Calculated properties

Task: estimate the harmonic transition-state theory on r2SCAN+rVV10//rev-vdW-DF2 result for the reaction Al(C2H5)2(Cp)* → Al(C2H5)(Cp)* + C2H5* on Al/Sc-terminated Al3Sc(111) (remark: the same calculation in rev-vdW-DF2 missed its lab check on barriers; an adsorbate's ring lies on the surface, and has nearly left its metal).
Answer: decadic logarithm of the forward rate coefficient in s⁻¹ at 200 °C 7.5, decadic logarithm of the forward rate coefficient in s⁻¹ at 300 °C 8.5 and decadic logarithm of the forward rate coefficient in s⁻¹ at 400 °C 9.2

Q: What does B3LYP-D4/C-PCM with 12 explicit outer waters give for [Hf(C2H3NO2)(OH)4]²⁻ in aqueous solution (octahedral, singlet, ligand bound by 1 O on N and 1 carbonyl O; ligand, in any protonation state: acetohydroxamate)?
A: The mean bond length from Hf to the ligand's O on N is 2.116 Å, the average hafnium–carbonyl O bond length is 2.208 angstrom, the ⟨r(Hf–OOH)⟩ is 2.095 angstrom, the number of H-bonds donated to outer-shell waters is 4 and the no. of H-bonds accepted from outer H₂O is 10.

Task: estimate the DFT-r2SCAN result for cleavage through a sheet of P on Si sites in the (111) plane of Si (Fd-3m, cubic) (P areal density 7.8 nm⁻², i.e. 1 per 2D primitive cell, uncharged cell, interlayer spacing 2.36 Å at the cut) (remark: not checked against measurements).
Answer: rigid ΔW_sep per P atom (doped minus pure crystal) -1.40 eV, critical cleavage stress σc for rigid separation 17.7 GPa and relative change in maximum cleavage stress compared with the pristine crystal -20.6 %

Q: What does LAK on r2SCAN geometries give for an In atom (bonded to 5 O at 2.08 to 2.16 Å) in amorphous form of In2O3 (defect-free, melt-quenched sample 7) (remark: such values missed their lab check, which had only other elements; a learned potential made the glass)?
A: The ¹¹⁵In quadrupolar coupling constant C_Q is 166 MHz.